First-principles data

We ran DFT-LDA on MgCd3TeSe3 (R3m) and found that its formation enthalpy is -0.6 eV per atom.